Hf2IrMn in P4/mmm, No. 123 by DFT (r2SCAN) -> a 3.198 Å, c lattice constant 6.405 Å
Au3Ag in Cmmm by DFT-PBEsol -> a 4.053 Å, cell parameter along the b axis 4.032 Å, c lattice constant 8.267 Å, D_calc 17.18 g cm⁻³, avg. NN distance r_NN 2.859 Å, average distance between Ag and its 12 nearest neighbours 2.872 Å
GaInPSb in Cm, No. 8 by DFT (r2SCAN) -> a 14.11 Å, cell parameter along the b axis 4.248 Å, c lattice constant 7.361 Å, D_calc 5.157 g cm⁻³, avg. NN distance r_NN 2.494 Å, conventional-cell β 100.1 °
In2Sc9Zr in P4/mmm, No. 123 by DFT (r2SCAN) -> a 4.520 Å, c lattice constant 13.85 Å
hexagonal-diamond Ge, point defect Be_Ge, 2.78% Be-doped by DFT (r2SCAN) -> a 3.969 Å, c lattice constant 6.583 Å, ⟨d⟩ from the doped site to its 4 NNs 2.256 Å, change in average atomic volume -1.530 %
MgRhScZn in F-43m, No. 216, point defect Pt_Rh, substitution level 1/8 by DFT (r2SCAN) -> a 6.428 Å, ⟨d⟩ from the doped site to its 8 NNs 2.793 Å, change in average atomic volume 0.328 %
Sb6Se4Te5 in C2/m, No. 12, point defect Br_Se (3-fold site), substitution level 1/12 by rVV10 -> a 20.21 Å, cell parameter along the b axis 4.331 Å, c lattice constant 14.05 Å, ⟨d⟩ from the doped site to its 3 NNs 3.169 Å, change in average atomic volume 1.196 %
CO3Pb in R32, No. 155 by DFT (r2SCAN) -> a 5.207 Å, c lattice constant 9.537 Å, D_calc 5.945 g cm⁻³, avg. NN distance r_NN 1.545 Å, average distance between Pb and its 6 nearest neighbours 2.550 Å; vs observed: CO3Pb (cerussite, Pnma): density = 6.6 g/cm³ (specific gravity)
NbNiSi in Pnma, No. 62 by DFT (r2SCAN) -> a 6.214 Å, cell parameter along the b axis 3.670 Å, c lattice constant 7.048 Å, D_calc 7.426 g cm⁻³, avg. NN distance r_NN 2.400 Å, average distance between Nb and its 11 nearest neighbours 2.749 Å
F6TaTl in R-3, No. 148 by DFT-PBEsol -> a 6.169 Å, c lattice constant 16.71 Å
N4YZr4 in I4/m, No. 87, point defect C_N, substitution level 1/16 by DFT (r2SCAN) -> a 7.440 Å, c lattice constant 4.581 Å, ⟨d⟩ from the doped site to its 6 NNs 2.315 Å, change in average atomic volume 0.566 %
TaNb2WSe8 in Pmm2 by r2SCAN+D3(BJ) -> a 3.416 Å, cell parameter along the b axis 12.94 Å, c lattice constant 5.932 Å
AuCu2GaS4 in I-42m, No. 121 by DFT (r2SCAN) -> a 5.406 Å, c lattice constant 10.47 Å
Co5NiPd2 in R3m, No. 160, point defect Cu_Co (site 4 of 5), 5% Cu-doped by DFT-PBEsol -> a 2.563 Å, c lattice constant 49.27 Å, ⟨d⟩ from the doped site to its 12 NNs 2.513 Å, change in average atomic volume 0.318 %
HfMnO4 in P2/c, No. 13 by hybrid DFT (HSE06) (remark: not the ground state) -> a 4.724 Å, cell parameter along the b axis 5.241 Å, c lattice constant 4.999 Å, D_calc 8.049 g cm⁻³, avg. NN distance r_NN 1.894 Å, conventional-cell β 97.42 °
InGa2TeSe2 in P1, Br substituting for Se (site 4 of 4), 1 in 12 by r2SCAN+D3(BJ) -> a 3.980 Å, cell parameter along the b axis 8.664 Å, c lattice constant 10.48 Å, ⟨d⟩ from the doped site to its 3 NNs 2.761 Å, change in average atomic volume 0.979 %
Ni2AuSe3 in P-3m1, In substituting for Au, 1 in 6 by DFT (r2SCAN) -> a 7.020 Å, c lattice constant 5.076 Å, ⟨d⟩ from the doped site to its 6 NNs 2.819 Å, change in average atomic volume 0.718 %
MgCu4In in F-43m, Au substituting for Cu, 1 in 16 by DFT (r2SCAN) -> a 7.040 Å, ⟨d⟩ from the doped site to its 6 NNs 2.586 Å, change in average atomic volume 2.296 %
rhombohedral GaLaO3 in R-3c, No. 167, point defect Eu_La, 12.5% Eu-doped by DFT-PBEsol -> a 5.517 Å, c lattice constant 13.24 Å, ⟨d⟩ from the doped site to its 3 NNs 2.345 Å, change in average atomic volume -0.441 %
As3Cd2CsMg2 in Pmmm, No. 47, point defect Hg_Cd, substitution level 1/8 by DFT (r2SCAN) -> a 4.466 Å, cell parameter along the b axis 4.512 Å, c lattice constant 10.94 Å, ⟨d⟩ from the doped site to its 4 NNs 2.844 Å, change in average atomic volume 0.166 %
Bi3OSe3 in P63/m, No. 176 by DFT (r2SCAN) -> a 8.693 Å, c lattice constant 6.108 Å, D_calc 7.310 g cm⁻³, avg. NN distance r_NN 2.504 Å, closest atom–atom distance 2.212 Å
CdPb2S2Se in P1, No. 1 by DFT (r2SCAN) -> a 4.256 Å, cell parameter along the b axis 4.400 Å, c lattice constant 9.115 Å
Ge4La2Pd3Ti in C222, No. 21 by DFT (r2SCAN) -> a 6.065 Å, cell parameter along the b axis 6.067 Å, c lattice constant 10.76 Å
As3SbSe2Te4 in Cm, No. 8 by HSE06+D3 (remark: doubtful: the cell's symmetry or starting geometry may have kept it from a lower structure) -> a 6.999 Å, cell parameter along the b axis 4.029 Å, c lattice constant 19.27 Å, average distance between As and its 6 nearest neighbours 2.860 Å